1. ordered Ba<sub>0.5</sub>Ca<sub>0.5</sub>PtO<sub>3</sub> (Amm2, no. 38): GGA-PBEsol (remark: doubtful) mean high-frequency relative permittivity 8.121, direction-averaged n(0) 2.850
2. PbSnGe<sub>2</sub> (P3m1, no. 156): r²SCAN min. optical phonon freq. at Γ (imag. as negative) 23.62 cm-1